Simulation summary

crystal & space group & theory & magnetic moment per atom [μ_B/atom] \\
\hline
LuHO & F-43m & r2SCAN+rVV10 & 0.0 \\
BaAl4 & I4/mmm & PBEsol & 0.0 \\